{"formula": "Ru(0001) (clean surface)", "case": "I atom (bonded to 3 Ru of the surface; one of 4 alike) of reacted SiI4 (split into Si (on Ru) and 4 × I (on Ru)), 0.99 nm⁻² coverage", "xc": "r2SCAN ΔSCF on r2SCAN+rVV10 geometries", "remark": "not checked against measurements; other products may be lower", "BE(I 3d5/2) + Φ(adsorbate-free surface) − BE(I 3d5/2, I bonded to Si in SiI4 gas) [eV]": -1.59, "I 3d5/2 XPS shift due to initial-state effects, relative to Si-bound I in SiI4 vapor, after adding the work function of the surface without adsorbate [eV]": 1.09, "final-state component ΔE_final of the I 3d5/2 shift from I bonded to Si in SiI4 gas, after addition of the work function of the surface without adsorbate [eV]": -2.68}
{"formula": "Ir(111) (clean surface)", "case": "I atom (bonded to 3 Ir of the surface; one of 2 alike) of reacted SiH2I2 (split into SiH (on Ir), H (on Ir) and 2 × I (on Ir)), 0.98 nm⁻² coverage", "xc": "PBEsol ΔSCF on r2SCAN+rVV10 geometries", "remark": "not checked against measurements; other products may be lower", "BE(I 3d5/2) + Φ(adsorbate-free surface) − BE(I 3d5/2, I bonded to Si in SiH2I2 gas) [eV]": -1.07}